According to DFT-r2SCAN, La3 N6 Nb2 (space group I4/mmm, No. 139) has a total magnetic moment per atom of 0.00 μB/atom. According to DFT-r2SCAN, TiNbPd8 (space group Pmm2) has a total magnetic moment per atom of 0.00 μB/atom.